DFT results

- PdSe2 (Pa-3), -0.75% (110) biaxial strain: optB86b-vdW DOS near EF (about ±0.4 eV) 0.581 states/eV per atom